N-decorated O vacancy near the interface of amorphous HfO₂ on amorphous SiO₂, 0.3 Å into the a-HfO₂ from interface 1 by r²SCAN (remark: one site in one model; a lower structure may be missing; not checked against measurements) => passivation energy with respect to molecular N₂ for EF at midgap of amorphous HfO₂ (exothermic < 0) -1.36 eV, reaction energy of passivation by NH₃ with release of 3/2 H₂, Fermi level at midgap of amorphous HfO₂ (negative = exothermic) -0.37 eV
As vacancy–N complex in the interface region of Al₂O₃ on the Ga-terminated (001) surface of GaAs, 1.7 Å below interface 1 on the GaAs side, top Al₂O₃/cation-terminated GaAs(001) interface by r²SCAN (remark: one site in one model; the defect moves or rebonds away from this site; includes a wider rearrangement of the stack; a lower state of another sort isn't counted; not checked against measurements) => passivation energy referenced to molecular N₂ (negative = exothermic, EF at mid-gap of GaAs) -0.83 eV, defect passivation reaction energy from NH₃ evolving 3/2 H₂, exothermic negative, EF at midgap of GaAs 0.16 eV